First-principles data

Crystal  Space group  System  Theory  Remark  Result
clean W(110)  -  band of the N-H stretch of NH bonded to C and two W (one mode per cell) at the reacting site after the step aniline → NHPh* + H* (aniline dissociates at a bond to H), cell area 1.1 nm²  rev-vdW-DF2  not checked against measurements; the product may have lower forms  infrared intensity I⊥ (per cell, field perpendicular to the surface plane) 1.8 km/mol
stibnite Sb₂S₃  No. 62  N at the S position, Wyckoff position 4c, coordinated by 3 Sb at an average distance of 2.75 Å  DD-RSH-CAM  this charge state isn't settled  minimum N–S interatomic distance in charge state +5 1.50 Å; magnitude of the N displacement from its lattice site for defect charge +5 0.59 Å; minimum N–S interatomic distance in charge state +4 1.51 Å; magnitude of the N displacement from its lattice site for defect charge +4 0.45 Å; minimum N–S interatomic distance in charge state +3 1.61 Å; magnitude of the N displacement from its lattice site for defect charge +3 0.32 Å
TaSi₂  No. 180  N at an interstitial site, most favorable position, N surrounded by 2 Si and 1 Ta atoms  r2SCAN meta-GGA  rough, from a coarse k-mesh  relaxation volume ΔV_rel 10.2 Å3
α-quartz SiO₂  -  Zr at the Si position neighboring Cu at an interstitial site, charge +2, spin 1/2, about C1 symmetry, nucleus: Si with 4 O at 1.59 to 1.66 Å, 2.82 Å from the atom with the most spin  DD-PBE0 on HSE06 geometries  the isotropic part lacks core polarization  ²⁹Si isotropic hyperfine coupling constant 2.08 MHz; anisotropic HF interaction constant b for ²⁹Si (defined by A∥ = a + 2b) -0.50 MHz
hydroxylated anatase TiO₂ (001) facet with 4.7 singly coordinated OH groups per nm²  -  C atom (bonded to H and 2 N; C-N 1.33 Å) of intact adsorbed 1,2,4-triazole, areal coverage of 0.78 per square nanometer  r²SCAN ΔSCF on r²SCAN+rVV10 geometries  not checked against measurements; the real surface's full reconstruction is left out  core-level C 1s binding-energy shift (relative to C bonded to H and 2 N in gaseous triazole, 1.32 and 1.34 Å from its heavy neighbours) -0.38 eV; initial-state part of the C 1s shift (relative to C bonded to H and 2 N in gaseous triazole, 1.32 and 1.34 Å from its heavy neighbours) 0.94 eV; final-state (screening) part of the C 1s shift (relative to C bonded to H and 2 N in gaseous triazole, 1.32 and 1.34 Å from its heavy neighbours) -1.32 eV
one Ne guest atom on suspended monolayer graphene with a V2 vacancy in which the 4 rim carbons are replaced by N  -  at the top of the permeation barrier  r²SCAN+rVV10  -  deformation energy E_def of the sheet 0.98 eV; net magnetic moment 0.00 μ_B
La on Si's site near the interface of SiO2 on the polar faces of 4H-SiC  -  0.9 Å into the 4H-SiC from interface 2, the C face, (000-1), of 4H-SiC against SiO2, at a site bonded to 4 C  r2SCAN meta-GGA  one site in one model; a metastable level in HSE06; includes a wider rearrangement of the stack; not converged with the cell's size; its depth differs with its charge  trap energy ET − EV for the -2/-3 transition, with EV of 4H-SiC 0.50 eV
added nitrogen atom in amorphous Ir₄₅Ta₅₅  -  ensemble average over cells, no zero-point contribution  PBEsol on rescaled r²SCAN geometries  not checked against measurements; a learned potential made the glass  energy change per atom on dissolving from N₂ gas into the most stable site -2.80 eV
Os monomer on Ta(110)  -  -  RPBE  the same calculation in r2SCAN+rVV10 missed its lab check on metal adatoms  adatom binding energy relative to the free atom (negative = bound) -7.596 eV
Zn diffusion along the coincidence interface of Ru(0001) with Ti-terminated TiN(111)  -  matched at 16:13 surface cells, rotated by 13.9°, TiN strained by 0.3% and 0.3%  RPBE  the same calculation in r2SCAN missed its lab check; an idealized interface  energy of the segregated solute minus that at its most stable site in bulk Ru -0.50 eV
clean Al(111)  -  C atom (in C4F4; bonded to F and 2 C; C-F 1.34 Å, C-C 1.35 to 1.48 Å) of reacted hexafluorobutadiene (split into 2 × F (on Al) and C4F4 (on Al)), areal coverage of 0.91 per square nanometer  RPBE ΔSCF on r²SCAN+rVV10 geometries  its lab check passed, but had no case like this; other products may be lower  C 1s core-level binding energy relative to EF (calibrated against one experimental peak) 285.26 eV
ZnSnO₃ (amorphous)  -  reaction Sn-O + H2 → Sn-H + H-O of one molecule with one Sn-O bond, one 1.96 Å bond, chosen for its low-lying saddle point, between the attacked Sn (bonded to 5 O) and the leaving O (bonded to 2 Zn and 1 Sn, at 104° and 124° to the bond)  PBE0-D3(BJ) on r²SCAN+rVV10 geometries  barely checked against measurements; a learned potential made the glass; probably about 0.2 eV too low, to judge by coupled cluster on molecules; the search is unsure in glasses with a metal; reducing the cations instead may be far more favourable; the attacked bond doesn't fully break; a higher saddle may lie on the way  ΔE‡ relative to the molecule's lowest minimum beside the bond 0.57 eV
Ni3Si  Pm-3m  Mo on Si's site  RPBE on r²SCAN geometries  not checked against measurements  solution energy of Mo relative to bulk Mo and bulk Si 1.82 eV
Hf adatom on free-standing O-doped 1H-MoTe₂ monolayer (one upper-face Te replaced by O)  -  -  HSE06+rVV10 on r²SCAN+rVV10 geometries  the same calculation in r2SCAN+rVV10 missed its lab check; the top is a crossing of two electronic states; the atom pulls one of the sheet's from its place  ETS − E_free atom for penetration through the sheet -2.18 eV; saddle-point energy for permeation through the sheet, relative to an adatom on the pristine sheet 0.03 eV
ordered Hf₀.₅Zr₀.₅O₂  No. 7  Ta at the Hf position neighboring H at an interstitial site, polar orthorhombic phase, alternating Hf and Zr (001) layers, charge state -1, C1 symmetry  RPBE at r²SCAN's lattice  -  length of the defect's H-Ta bond 1.832 Å
HfSiO₄  No. 141  Y at the Hf position neighboring H at an interstitial site, charge +1, spin 1/2, about C1 symmetry, nucleus: O with 1 Si at 1.66 Å and 2 Hf at 2.20 to 2.26 Å, 2.43 Å from the atom with the most spin  HSE06 hybrid DFT  -  ¹⁷O Fermi contact term -40.1 MHz; electron–nuclear dipolar coupling constant T for ¹⁷O (A∥ = A_iso + 2T) -48.2 MHz; ¹⁷O CQ 3.83 MHz; electric field gradient asymmetry parameter 0.80; site spin magnetisation (Voronoi-cell integration) 0.290 electrons; integrated s spin density inside the atomic PAW sphere 0.007 electrons